First-principles data

When PrCoMnSi2 [I-4m2] is calculated with SevenNet-0 (machine-learned potential), the volume is 16.3 Å³ per atom.
When CsBiF6 [R-3] (under +5.4% shear between [1-100] and [0001]) is calculated with HSE06@PBE (remark: doubtful: the cell may not be fully relaxed), the theoretical smallest direct gap is 5.043 eV.
When ordered In0.4Ga0.6Sb [R3m] is calculated with PW91, the volume is 33.0 Å³ per atom.
We ran DFT (PBEsol) on BaPbZr2O6 [Amm2] and found that its theoretical band gap is 3.28 eV.
We ran PBE+D3(BJ) on AlBNP [P-6m2] (at 2 GPa) and found that its lattice constant a is 3.150 Å, its lattice constant c is 6.504 Å, its density is 2.458 g/cm³, its mean distance to the nearest neighbour is 1.819 Å, its shortest distance from Al to its first shell of neighbours is 1.819 Å and its longest distance from Al to its first shell of neighbours is 1.819 Å.
When NdGeSi [Imma] (-4.5% biaxial strain in the (001) plane, other dimensions held) is calculated with PET-OMat-S (machine-learned potential) (remark: doubtful: it relaxed to a cell whose proportions differ from the given one's by over 8%), the energy relative to the unstrained cell is 47.64 meV/atom and the mean in-plane stress, positive in tension is -8.758 GPa.
We ran DFT (PBE) on VNbCN [P-6m2] and found that its density of states within about 0.2 eV of the Fermi level is 0.535 states/eV per atom and its mean Fermi velocity is 4.538 10⁵ m/s.
When CaSbBr [Fdd2] is calculated with DFT (PBEsol), the energy of formation is -0.89 eV per atom.